Computed values

With rev-vdW-DF2, we obtain for Ge substituting for Ga in TiNbMoGa (P4mm) (1 in 8) an electronic density of states near the Fermi level (within about 0.4 eV) of 0.544 states/eV per atom.

Calculations on palladium on the silver site in tetragonal Au2AgSn intermetallic (P4/mmm) (1 out of 8) with r2SCAN+SOC yield an electronic density of states near the Fermi level (within about 0.4 eV) of 0.300 states/eV per atom.

With OFR2, we obtain for lithium on the palladium site (site 1 of 2) in tetragonal La8PtPd5 intermetallic (I-4) (1 out of 10) an electronic density of states near the Fermi level (within about 0.4 eV) of 1.048 states/eV per atom.

Calculations on a neutral cobalt-on-iridium antisite defect in rhombohedral Ti4Ir2Co intermetallic (R-3m) (28-atom host supercell) with PBEsol yield an electronic density of states near the Fermi level (within about 0.4 eV) of 0.971 states/eV per atom, a spin polarisation in the vicinity of the Fermi level of 10.24 % and a largest local spin magnetic moment μ_spin of 0.452 Bohr magnetons.

Calculations on tetragonal platinum zinc antimonide (Pt6ZnSb) (P4/mmm) with HSE06 yield an electronic density of states near the Fermi level (within about 0.4 eV) of 0.397 states/eV per atom.

Calculations on rhombohedral Co6Pd intermetallic (R-3m) with PBEsol yield an electronic density of states near the Fermi level (within about 0.4 eV) of 1.076 states/eV per atom, a spin polarisation in the vicinity of the Fermi level of -62.25 % and a largest local spin magnetic moment μ_spin of 1.762 Bohr magnetons.

Calculations on cobalt on the manganese site in CrB-type manganese monoboride (1 out of 12) with PBEsol yield an electronic density of states near the Fermi level (within about 0.4 eV) of 0.676 states/eV per atom, a spin polarisation in the vicinity of the Fermi level of 16.61 %, a net μ_spin per cell of 17.83 Bohr magnetons and a largest local spin magnetic moment μ_spin of 1.721 Bohr magnetons.

With vdW-DF-cx, we obtain for molybdenum on the hafnium site (next to 6 Hf and 8 Mn) in tetragonal Hf3Mn2Ir intermetallic (P4/mmm) (doped with 16.7% molybdenum) an electronic density of states near the Fermi level (within about 0.4 eV) of 0.522 states/eV per atom, a net μ_spin per cell of 0.000 Bohr magnetons and a largest local spin magnetic moment μ_spin of 0.000 Bohr magnetons.

Calculations on a neutral Sc-on-Zn antisite in Sc4PdZnAl2 (R-3m) (32-atom cell) with r2SCAN yield an electronic density of states near the Fermi level (within about 0.4 eV) of 0.746 states/eV per atom.

Calculations on Pt substituting for Rh in C15 LaRh2 (Fd-3m) (1 in 16) with rev-vdW-DF2 (remark: doubtful) yield an electronic density of states near the Fermi level (within about 0.4 eV) of 0.628 states/eV per atom.

With r2SCAN+SOC, we obtain for monoclinic hafnium tantalum vanadium carbide (Hf2Ta3VC6) (C2/m) an electronic density of states near the Fermi level (within about 0.4 eV) of 0.304 states/eV per atom.

With PBEsol, we obtain for a neutral platinum-on-copper antisite defect (next to 8 Cu, 3 Ni and 1 Pt) in monoclinic PtNiCu6 intermetallic (C2/m) (32-atom host supercell) an electronic density of states near the Fermi level (within about 0.4 eV) of 0.571 states/eV per atom.